Simulation summary

- indium gallium zinc oxide (R3m), substitutional boron on the gallium site (BGa), 1 of 4 replaced: HSE06 (remark: doubtful: it includes the strain energy of another functional's geometry) substitution energy 1.33 eV
- W3Mo (Fm-3m): r²SCAN+SOC (remark: doubtful) density of states within about 0.4 eV of the Fermi level 0.497 states/eV per atom
- Ag₂Cs₃I (C2/c): HSE06 volume 60.1 Å³/atom
- MnGa2O4 (C2/m), (110) surface, 11.5 Å film: PBEsol+DMFT (remark: not the ground state) largest lasting moment of a d shell in the paramagnet 4.837 μB, largest instantaneous moment of a d shell 4.854 μB
- PtSSe (R-3m), sheet, 1 layer: rVV10 (remark: doubtful) electron affinity 4.32 eV
- In₂AgSr (Cmcm): PBEsol density of states within about 0.4 eV of the Fermi level 0.388 states/eV per atom
- Sr2CuSi (R3m), neutral Si vacancy, 28-atom cell: optB88-vdW density of states within about 0.4 eV of the Fermi level 0.619 states/eV per atom
- Na2SrSnCl6 (R3), neutral Na vacancy (site 1 of 2), 30-atom cell: HSE06 calculated widest gap near the Fermi level 2.924 eV, calculated gap between filled and empty levels 1.049 eV, net spin moment of the cell 1 μB, largest spin moment on one atom 0.308 μB
- HfTi3O8 (Cm), neutral O vacancy (site 5 of 8), 36-atom cell: OFR2 calculated widest gap near the Fermi level 2.152 eV, calculated gap between filled and empty levels 0.150 eV
- Mo3ReS4Se4 (Imm2): rVV10 (remark: doubtful: the average over energy may be far from the value at the Fermi level itself, and can even change the other way) density of states within about 0.4 eV of the Fermi level 0.260 states/eV per atom
- Ca5Ge3 (I4/mcm), neutral He interstitial, 32-atom cell, Ge-rich: LAK (remark: doubtful: it includes the strain energy of another functional's geometry) formation energy 0.41 eV
- strontium zincate (Pna2₁): vdW-DF-cx (remark: doubtful: it includes the strain energy of another functional's geometry) formation energy -2.25 eV/atom
- Ti₂ZrHfAs₂(1 0 0) slab (I4mm), 3.7 Å thick film: PET-OMAD-S (machine-learned potential) surface energy 1.93 J/m2
- VWTa₂S₈ (P-6m2), substitutional phosphorus on the sulfur site (P_S) (site 4 of 4), 1 of 24 replaced: PBEsol+DMFT largest lasting moment of a d shell in the paramagnet 0.560 μB, largest instantaneous moment of a d shell 1.835 μB
- Sr3Zn6Al3SiGe2 (C2): vdW-DF-cx calculated band gap 0.00 eV
- AlW₅Ta₆ (Immm): PBEsol lowest optical phonon at the zone centre (negative if imaginary) 104.3 cm⁻¹
- Pd3Ag13 (Amm2), Zn substituting for Ag (site 4 of 7), 1 in 26: r2SCAN lattice constant a 8.198 Å, lattice constant b 7.964 Å, lattice constant c 8.152 Å, mean distance from the doped site to its 12 nearest neighbours 2.848 Å, change in volume per atom -0.697 %
- orthorhombic manganese germanium nitride, substitutional aluminum on the germanium site (AlGe), 1 of 8 replaced: HSE06 (remark: doubtful) net spin moment of the cell 0.000 μB, largest spin moment on one atom 4.371 μB
- RbSO2H (C2/m), N substituting for O (site 2 of 3), 1 in 16: HSE06 (remark: doubtful) calculated widest gap near the Fermi level 2.181 eV
- La4Ni6Pt2SiGe7 (I-42m): r²SCAN+rVV10 volume 17.3 Å³/atom
- AlNi₇ (Fm-3m): r2SCAN density of states within about 0.4 eV of the Fermi level 0.970 states/eV per atom, spin polarisation near the Fermi level -61.35 %, largest spin moment on one atom 0.824 μB
- Ti4Nb2CN5 (C2/m), (100) surface, 13.6 Å film: HSE06 calculated band gap 0.00 eV
- Ti₃Ta₄HfSi₄ (Amm2): r2SCAN mean distance from Hf to its 15 nearest neighbours 3.031 Å
- Hf₂Cr₂C₃(0 0 1) slab (C2/m), 4.8 Å thick film: HSE03 (remark: doubtful) work function 3.81 eV